compound  space group  method  remark  energy of mixing from FeRh and FeCo in the Pm-3m structure [meV/atom]
cubic Fe2CoRh  Fm-3m  PBE  doubtful: it includes the strain energy of another functional's geometry  26.54